Simulation summary

Q: What does r2SCAN give for CsCoBr3 (No. 221) (remark: not the ground state)?
A: The compression modulus is 36 GPa.

Q: What does MACE-MPA-0 (machine-learned potential) give for La2HfRh4Ge3 (No. 115)?
A: The compression modulus is 115 GPa.

Task: estimate the PBEsol result for KYbSe2 (P63/mmc).
Answer: compression modulus 41 GPa

Task: estimate the PET-OMat-S (machine-learned potential) result for Ga6AlN3P4 (No. 160).
Answer: compression modulus 93 GPa

Task: estimate the PBEsol result for Zr2MoAu (No. 123).
Answer: compression modulus 154 GPa

Q: What does r2SCAN give for Cs2Te5 (C2/m)?
A: The compression modulus is 14 GPa.

Task: estimate the MACE-MPA-0+D3(BJ) (machine-learned potential) result for AgHg2InS4 (Pmn21).
Answer: compression modulus 53 GPa

Q: What does optB88-vdW give for PbHOBr (No. 186)?
A: The compression modulus is 40 GPa.